Computed values

The reaction N-SiHCl2* + NH2 → N-SiHCl(NH2)* + Cl (ligand's substitution by a radical; following N-H* + SiHCl3 → N-SiHCl2* + HCl; the grafted Si is bonded to one NH of the surface) on β-Si3N4(0001) with 6.0 NH2 and 6.0 NH per nm² (1.50 nm² cell) was studied in r2SCAN+rVV10, where its R(Si-N) in the transition-state geometry, new bond equals 2.22 Å, its transition-state interatomic distance of the Si–Cl bond broken in the reaction equals 2.09 Å and its lower bound on the size of the imaginary frequency along the reaction coordinate at the TS equals 110 1/cm.
A foreign Co atom on the (111) crystal face of Pt (#225) (Co substituting for an edge Pt atom of the close-packed B-type step (triangular microfacet) on unreconstructed vicinal (332), terrace width 12.8 Å, one Co per 8.3 Å of step) was studied in RPBE on rescaled PBEsol geometries, where its local magnetic moment on Co equals 2.2 Bohr magnetons.